Simulation summary

short-circuited W(110)/Pca2_1-Hf0.5Zr0.5O2(001)/W(110) heterostructure, 8 cation planes thick, ordered alloy, bcc W strained to fit the film, abrupt single-domain model, polarization counted from cubic fluorite, with Zr in place of all the outermost cations at its top interface, at the bottom electrode by PBEsol with a finer k-mesh on r2SCAN+rVV10 geometries (remark: the same calculation in r2SCAN+rVV10 missed its lab check; includes any change in the interface's bonding) => change in electron Schottky barrier height on polarization reversal (P away from minus toward the electrode) -0.44 eV